Simulation summary

a-InGaZnO4, Zn atom (bonded to 5 O; 3.94 Å from the defect) at an O vacancy (charge 0; the missing O was bonded to 3 In and 1 Ga; nearest metals In at 1.8 Å, In at 2.0 Å, In at 2.2 Å, Ga at 2.4 Å and Ga at 3.3 Å)
functional: r²SCAN
remark: such values missed their lab check; a learned potential made the glass
C_Q(⁶⁷Zn): 29.3 MHz
asymmetry parameter η of the electric field gradient tensor: 0.57